## LaY2Li2Ag (I4mm)
rSCAN results
remark: doubtful: it includes the strain energy of another functional's geometry
mixing enthalpy with respect to P4/mmm LaY2Ag3 and P4/mmm LaY2Li3: -19.62 meV per atom